DFT results

Within r²SCAN, a (2 1 1)-oriented Al<sub>4</sub>GeAs<sub>2</sub>Se surface in I-4, tetragonal is found to have a surface energy γ of 0.91 J/m2.